DFT results

r2SCAN+rVV10 gives HfTiO4 (P21/m) (remark: doubtful) an electron effective mass of 3.01 m_e. rigid-ion Morse (force field) gives Ca3ZnO4 (Pmm2, No. 25) a V/N of 15.4 A^3/atom. GW (G₀W₀@PBE) gives HfZrS4 (P3m1, No. 156) a computed bandgap of 1.86 eV. PBE predicts that AgAlTe2 (P-4m2) (at 1 GPa) has a lattice parameter a of 4.335 Å, a lattice parameter c of 6.545 Å, a D_calc of 5.266 g cm⁻³, an average distance from each atom to its closest neighbor of 2.690 Å and a ⟨d⟩ from the Al site to its 4 NNs of 2.664 Å. PET-OMat-S (machine-learned potential) predicts that nickeline (NiAs) (P63/mmc, No. 194) has a ΔHf of -0.28 eV per atom. Experimentally, it has a formation enthalpy of -72 kJ/mol (hexagonal, 298 K). CHGNet 0.3.0 (machine-learned potential) gives MgMnF4 (P4/mmm) a V/N of 11.2 A^3/atom. PBE+D3(BJ) gives NbWMo2S8 (P-6m2, No. 187) (pressure: 1 GPa) a computed bandgap of 0.00 eV. PBEsol gives a two-dimensional (2D) nanosheet of CdSeMoO6 (ε_biax = -3% in plane) an ionization potential of 8.53 eV.